{"compound": "Cd2TiO4", "space_group": "Fd-3m", "system": "(110) surface", "method": "r²SCAN", "surface energy [J/m2]": 1.1}
{"compound": "Zr2CoNi (111)", "space_group": "No. 225", "method": "r²SCAN", "surface energy [J/m2]": 1.9}
{"compound": "Nb3N", "space_group": "Pnma", "system": "(210) surface", "method": "r²SCAN", "surface energy [J/m2]": 2.4}
{"compound": "Ga3AlP4 (001)", "space_group": "No. 121", "method": "r²SCAN", "surface energy [J/m2]": 1.2}
{"compound": "Th5Ge4Se (011)", "space_group": "No. 71", "method": "r²SCAN+rVV10", "surface energy [J/m2]": 1.3}
{"compound": "Gd2Zn6Ge3 (10-10)", "space_group": "No. 189", "method": "r²SCAN", "surface energy [J/m2]": 1.2}
{"compound": "Ag4CdGe2S7", "space_group": "Cc", "system": "(010) surface", "method": "r²SCAN+rVV10", "remark": "perhaps lowered by a distortion", "surface energy [J/m2]": 0.6}
{"compound": "Ta2Te3 (20-1)", "space_group": "No. 12", "method": "optB86b-vdW", "surface energy [J/m2]": 0.2}
{"compound": "Sr16SnSi7O32 (010)", "space_group": "No. 1", "method": "r²SCAN", "surface energy [J/m2]": 0.8}
{"compound": "LaAsTe", "space_group": "Pnma", "system": "(210) surface", "method": "r²SCAN", "surface energy [J/m2]": 0.7}
{"compound": "Ti2MoGe2", "space_group": "P4/mbm", "system": "(111) surface", "method": "r²SCAN", "surface energy [J/m2]": 1.9}
{"compound": "MnFe14Al (131)", "space_group": "No. 65", "method": "r²SCAN", "surface energy [J/m2]": 2.5}
{"compound": "DyZnGa (11-24)", "space_group": "No. 194", "method": "r²SCAN", "surface energy [J/m2]": 1.3}
{"compound": "Ir2GaGe2 (01-12)", "space_group": "No. 164", "method": "r²SCAN", "surface energy [J/m2]": 1.1}
{"compound": "Nb5Te2 (001)", "space_group": "No. 139", "method": "r²SCAN+rVV10", "surface energy [J/m2]": 0.2}
{"compound": "PrPd2Cu3 (110)", "space_group": "No. 44", "method": "r²SCAN", "surface energy [J/m2]": 1.4}
{"compound": "Mo4Ni2N (100)", "space_group": "No. 227", "system": "no spin", "method": "r²SCAN", "surface energy [J/m2]": 2.9}
{"compound": "In3SiCN3 (010)", "space_group": "No. 6", "method": "r²SCAN", "remark": "may be polar", "surface energy [J/m2]": 1.6}
{"compound": "Sc3Bi2Te (10-13)", "space_group": "No. 164", "method": "r²SCAN", "surface energy [J/m2]": 0.5}
{"compound": "Ca2GaSbO6 (110)", "space_group": "No. 14", "method": "r²SCAN", "surface energy [J/m2]": 1.5}
{"compound": "AgAu5Si", "space_group": "P4/mmm", "system": "(001) surface", "method": "r²SCAN", "surface energy [J/m2]": 0.8}
{"compound": "Nb3B2 (110)", "space_group": "No. 127", "method": "GGA-PBEsol", "surface energy [J/m2]": 3.6}
{"compound": "Hf4ON (10-1)", "space_group": "No. 14", "method": "r²SCAN", "surface energy [J/m2]": 2.2}
{"compound": "Sr3Ag2In3", "space_group": "Cmcm", "system": "(021) surface", "method": "r²SCAN", "surface energy [J/m2]": 0.6}
{"compound": "HfFeAl (001)", "space_group": "No. 38", "method": "r²SCAN", "surface energy [J/m2]": 2.2}
{"compound": "Mg3InN (310)", "space_group": "No. 221", "method": "r²SCAN", "surface energy [J/m2]": 1.0}
{"compound": "BaSb2 (310)", "space_group": "No. 11", "method": "r²SCAN+rVV10", "surface energy [J/m2]": 0.6}
{"compound": "Zr8ON2 (100)", "space_group": "No. 12", "method": "r²SCAN", "surface energy [J/m2]": 1.9}
{"compound": "CrIr3 (111)", "space_group": "No. 221", "method": "r²SCAN", "surface energy [J/m2]": 2.6}
{"compound": "VIn3Al8Sb12 (001)", "space_group": "No. 1", "method": "r²SCAN+rVV10", "surface energy [J/m2]": 0.8}
{"compound": "Zn2Sn2As3N (110)", "space_group": "No. 5", "method": "r²SCAN", "surface energy [J/m2]": 0.7}
{"compound": "C6ON4", "space_group": "P21/c", "system": "(11-1) surface", "method": "r²SCAN+rVV10", "surface energy [J/m2]": 0.2}